Calculated properties

Task: estimate the PBEsol result for Mg at the Σ7 (321)[-111] symmetric tilt grain boundary in fcc Ir (1.21 solute atoms per nm²) (remark: the same calculation in r2SCAN missed its lab check).
Answer: min. E$_{seg}$, E(most stable segregation site) − E(most stable site in bulk Ir) -0.19 eV